Calculated properties

Sr2AgHgBi2 (P3m1) (-0.75% biaxial strain in the (0001) plane) was studied in r2SCAN, where its (0001) out-of-plane strain equals 0.731 %. VF3 (Pm-3m) (spins up-up-down-down) was studied in PBEsol, where its density of electronic states g(E) within roughly 0.4 eV on either side of the Fermi level equals 0.636 states/eV per atom, its maximum local spin moment equals 1.809 μ_B and its ΔE vs. the state converged from a ferromagnetic initial guess equals 23.04 meV per V atom.